RPBE//rev-vdW-DF2 gives the reaction RuCp2* → Ru(Cp)* + (Cp)* on Ru(10-15) precovered with 8.9 CO per nm² (1.69 nm² cell) (remark: the saddle has no imaginary mode on a rigid slab) an energy of the transition state less that on the clean surface, both relative to the gas of 4.38 eV. r2SCAN+rVV10//rev-vdW-DF2 gives the reaction CH3OH* + F* → CH3O* + HF* on Ir(211) precovered with 12.8 F per nm² (1.09 nm² cell) (remark: the same calculation in rev-vdW-DF2 missed its lab check on clean surfaces' barriers; the layer rearranges into a higher form than its reference, and a lower one may exist; it binds differently on the clean surface; the clean surface's value is doubtful) an energy of the transition state less that on the clean surface, both relative to the gas of 0.75 eV. optB88-vdW//rev-vdW-DF2 predicts that the reaction Rh(C2H4)2(acac)* → Rh(C2H4)2* + acac* on Rh(111) precovered with 10.2 O per nm² (1.57 nm² cell, acac: acetylacetonate) (remark: the same calculation in rev-vdW-DF2 missed its lab check on clean surfaces' barriers; it binds differently on the clean surface) has an energy of the transition state less that on the clean surface, both relative to the gas of 1.91 eV. optB88-vdW//rev-vdW-DF2 predicts that the reaction CH3CH2I* → CH2CH2I* + H* on Mo(110) precovered with 8.9 Cl per nm² (1.12 nm² cell) (remark: the same calculation in rev-vdW-DF2 missed its lab check on clean surfaces' barriers; the barrier may be too high, as the path starts above the reactants' lowest state; the layer rearranges into a higher form than its reference, and a lower one may exist; the clean surface's value is doubtful; it binds differently on the clean surface) has an energy of the transition state less that on the clean surface, both relative to the gas of 2.76 eV.